r²SCAN predicts that rock-salt ScSe (remark: without LO-TO splitting) has a maximum zone-center phonon frequency (no LO-TO splitting) of 238 cm⁻¹. PET-OMat-S (machine-learned potential) gives NdKSe2 (space group No. 166) (remark: without LO-TO splitting) a maximum zone-center phonon frequency (no LO-TO splitting) of 167 cm⁻¹. PET-MAD-S 1.6 (machine-learned potential) gives K4H3F (space group No. 139) (remark: without LO-TO splitting) a maximum zone-center phonon frequency (no LO-TO splitting) of 660 cm⁻¹. r²SCAN predicts that AlZn2AgO4 (space group No. 121) (remark: without LO-TO splitting) has a maximum zone-center phonon frequency (no LO-TO splitting) of 733 cm⁻¹.